DFT results

Q: What does r2SCAN+rVV10 give for anatase TiO2(101) with 3.4 HBr per nm² adsorbed on the clean surface (1.16 nm² cell)?
A: The mean net atomic charge (Bader) of added Br with 1 Ti neighbors is -0.54 e and the mean Br-Ti bond length for added Br bonded to 1 Ti is 2.450 Å.